Computed values

With DFT (PBEsol), we obtain for Cs2CaCd2Te4 (C2/m) a formation energy of -0.97 eV per atom.
Calculations on Ag₂Cu₂Sn (I4mm) with hybrid DFT (HSE06) yield a formation energy of 0.09 eV per atom.